According to HSE06 ΔSCF on r2SCAN+rVV10 geometries, an I atom (bonded to Si, and to In of the surface) of intact adsorbed SiH2I2 on bare amorphous InGaZnO$_4$ substrate (adsorbed at a surface density of 0.86 × 10¹⁴ per cm²) (remark: its lab check passed, but had no case like this; one small patch, and a learned potential made the glass; at best metastable, as a reacted form is lower) has an E$_B$(I 3d5/2) (adsorbate-free surface E$_{vac}$ = 0, calibrated to one experimental line) of 626.34 eV.
According to transition-state theory on optB88-vdW//r2SCAN+rVV10, the reaction O-H* + MoO2Cl2 → O-MoO2Cl* + HCl at a full inhibitor layer of (3-aminopropyl)triethoxysilane (bound by APTES + H* → SiC7H18NO2* + C2H6O; 1.4 per nm²), less one molecule per cell, on amorphous SiO$_2$ film surface with an areal OH density of 4.1/nm² (lateral cell area 1.45 nm², under 10 Pa of gas) (remark: not checked against measurements; one patch of a glass that a learned potential made; the slab has a lower form; with estimated vibrations) has a common logarithm of the net per-site reaction rate in s⁻¹ at 250 °C, competition from other reactions ignored of -1.5, a common logarithm of the net per-site reaction rate in s⁻¹ at 400 °C, competition from other reactions ignored of -1.3 and a common logarithm of the net per-site reaction rate in s⁻¹ at 550 °C, competition from other reactions ignored of -1.2.
At the rev-vdW-DF2 with HSE06 band edges level, Ti$_{i}$ in Si (using elemental reference phases for the atomic chemical potentials) (remark: a lower state may be missing; not checked against measurements) shows a formation energy for E$_F$ in the middle of the band gap of 1.28 eV and a most stable charge state with the Fermi level at midgap of 1 e.
According to transition-state theory on rev-vdW-DF2//r2SCAN+rVV10, tetrakis(tert-butoxo)hafnium adsorbed on a full inhibitor layer of aniline (bound by aniline → C6H6N* + ½ H2; 1.9 per nm²) on bare Ru(0001) (1.57 nm² cell) (remark: not checked against measurements; with estimated vibrations) has an Arrhenius E$_a$ for molecular desorption at 250 °C of 1.01 eV, a log10 of the rate coefficient for molecular desorption in s⁻¹ at 150 °C of 10.1 and a log10 of the rate coefficient for molecular desorption in s⁻¹ at 250 °C of 12.4.
At the DFT-HSE06 level, Mo$_{Hf}$ in monoclinic HfO$_2$ shows a maximum stable charge state of 2 e and a lowest stable charge state of -1 e.
At the a collision-limit estimate on PBE0-D3(BJ) with Lindemann falloff level, the gas-phase reaction Al(CH3CH(CH2)CH3)F2 → Al(CH3CHCH2)F2 + CH3 (remark: not checked against measurements) shows a log10 of the upper limit to the rate constant in s⁻¹ at 300 °C in 100 Pa of N$_2$ of -10.1.
At the detailed balance with unit sticking on optB88-vdW//rev-vdW-DF2 level, SiClI$_3$ adsorbed on the Si-terminated (112) surface of tetragonal WSi$_2$ (remark: the same calculation in rev-vdW-DF2 missed its lab check on binding energies; an adsorbate has partly split) shows a log10(k$_{des}$/s⁻¹) at 200 °C of 3.7, a log10(k$_{des}$/s⁻¹) at 300 °C of 5.9 and a log10(k$_{des}$/s⁻¹) at 400 °C of 7.4.
At the DD-RSH-CAM + a hydrogenic model with r2SCAN's band mass level, Si$_{i}$ in tetragonal BaTiO$_3$ in P4mm (remark: the perfect host is probably unstable at 0 K; a lower state may be missing; this method missed its lab check) shows a charge-state transition level (+/2+) referenced to the VBM of 4.35 eV, a charge-state transition level (+/2+) under the CBM of 0.00 eV, a charge-state transition level (0/+) referenced to the VBM of 4.35 eV and a charge-state transition level (0/+) under the CBM of 0.00 eV.
At the rev-vdW-DF2 level, SiBrCl(ads) → SiBr(ads) + Cl(ads) on C54-TiSi$_2$(131) (Si/Ti termination, a < b < c) shows a stretched Cl-Si bond length in the TS geometry (bond breaking) of 2.52 Å, a modulus of the imaginary harmonic frequency of the transition structure on a rigid slab of 37 cm^-1, a net Bader charge of the adsorbate at the transition state of -0.84 e and a ZPE correction to the forward barrier of 0.00 eV.
According to transition-state theory with Eckart tunneling on PW6B95-D3(BJ)//ωB97X-D3(BJ), the gas-phase silylation ScCp3 + SiH4 → Sc(SiH3)Cp2 + CpH (remark: not checked against measurements) has a log10 of the high-pressure-limit rate constant (cm³ molecule⁻¹ s⁻¹) at 100 °C of -27.6, a log10 of the high-pressure-limit rate constant (cm³ molecule⁻¹ s⁻¹) at 200 °C of -24.5, a log10 of the high-pressure-limit rate constant (cm³ molecule⁻¹ s⁻¹) at 300 °C of -22.5 and a log10 of the high-pressure-limit rate constant (cm³ molecule⁻¹ s⁻¹) at 400 °C of -21.0.
At the RPBE level, N diffusion along the Σ5 (210)[001] symmetric tilt grain boundary in fcc Rh (remark: the same calculation in r2SCAN missed its lab check) shows a relative energy of substitutional N, referenced to the most stable N state there of 0.40 eV and an E(N_i) − E(most stable N state there) of 0.00 eV.
At the r2SCAN-D4//ωB97X-D3(BJ) level, the insertion HfCl$_4$(g) + SiF$_2$(g) → Hf(SiClF$_2$)Cl$_3$(g) (remark: the same calculation in ωB97M-V missed its lab check on transition metals' reaction enthalpies; the bond is only partly broken in the product) shows a heat of reaction ΔH at 298 K of -39.6 kJ/mol.
According to DFT-PBEsol, the F-decorated asymmetric Σ75 (3 $\bar{4}$ 0)/(2 $\bar{1}$1 10) grain boundary (52.2°) in bcc Mo (lowest arrangement found, 1.34 solute atoms per nm²) (remark: not checked against measurements) has a segregation energy from its most stable site in bulk Mo, mean per solute atom (negative if bound) of -3.06 eV.
At the rev-vdW-DF2 level, an ordered monolayer of the amine C8H19N (R-NH2 → RNH2*, R = octyl) on pristine (0001) face of the α polymorph of Al$_2$O$_3$ (grafting density 2.56 molecules/nm², 1 per simulation cell) shows a gauche defect count of the molecular tails of 0 per cell, a number of adsorbate–surface bonds averaged over the molecules of 1 per molecule and a length of the bond between the molecule's nitrogen atom and the surface aluminum atom of 1.98 Å.
At the PBEsol on HSE06 geometries level, Fe on Si's site in β-Si3N4 in P63/m (charge -2, spin 2, about Cs symmetry, nucleus: Si with 4 N at 1.65 to 1.75 Å, 2.99 Å from the atom with the most spin) (remark: the isotropic part lacks core polarization) shows a ²⁹Si isotropic hf coupling (A$_{xx}$ + A$_{yy}$ + A$_{zz}$)/3 of -0.99 MHz and an axial spin-dipolar term b of the ²⁹Si A-tensor (A∥ = a$_{iso}$ + 2b) of -0.54 MHz.
At the ωB97M-V//ωB97X-D3(BJ) level, gaseous InCl3(PH3) (name: trichloro(phosphine)indium) (remark: not checked against measurements; DFT may falsely share the charge between the ion's pieces) shows an ionization energy (adiabatic, cation in loosely held pieces) of 9.67 eV.